Calculated properties

SiMe3(OMe) adsorbed on hydroxylated anatase TiO2(001), with 4.7 terminal OH per nm², molecularly adsorbed at 0.78 per nm² by ωB97M-V//r2SCAN+rVV10 (remark: not checked against measurements; the real surface's reconstruction is left out) → adsorption energy (negative if bound) -0.85 eV
a free-standing (111) film of 8 cation layers cut from polar orthorhombic (Pca21) ZrO2, polar axis c, with 4 H2O taken up on each face and 1 × (H⁺ taken off on the positive face and H⁺ added on the negative face) per 46 Å² cell by r2SCAN+rVV10 (remark: not checked against measurements) → specific surface energy (mean of both faces, relative to the crystal and free H2O at 0 K) -0.32 J m-2, ΔE vs. bulk m-phase (P21/c) and free H$_2$O at 0 K -22.2 meV per cation, bulk energy difference ΔE, parent phase minus monoclinic (P21/c) phase 34.8 meV per cation, ΔE$_{ads}$ per cell for H$_2$O on the clean film (negative for exothermic adsorption) -11.424 eV
KAu3Sn3 in Pmmn, r2SCAN structure, axes a < b < c by HSE06 hybrid DFT → Fermi velocity averaged over the Fermi surface 8.39 ×10⁵ m/s
organosilicate glass (SiCOH) with one methyl group to each Si (modelled as Si22C22O33H66), reaction Si-O + HBr → Si-Br + H-O of one molecule with one Si-O bond, at one 1.63 Å bond picked as typical, with the attacked Si bonded to 3 O and 1 C, and the leaving O to 2 Si at an angle of 130° to the bond by rev-vdW-DF2 on r2SCAN+rVV10 geometries (remark: barely checked against measurements; the glass is a bond-switching model; probably about 0.2 eV too low, to judge by coupled cluster on molecules) → TS energy (relative to the isolated molecule and bare glass) 1.14 eV, activation barrier ΔE‡ referenced to the molecule's most stable precursor state at the bond 1.39 eV